Computed values

AM05 gives Ca2Sr2BaTe5 (C2/m) (remark: doubtful: it includes the strain energy of another functional's geometry) a formation energy referenced to the C2/m phases of BaCa4Te5 and BaSr4Te5 of 6.902 meV atom⁻¹.

DFT-HSE06 gives Ca3SrBaTe5 (Cm) (remark: doubtful: it includes the strain energy of another functional's geometry) a formation energy referenced to the C2/m phases of BaCa4Te5 and BaSr4Te5 of 4.731 meV atom⁻¹.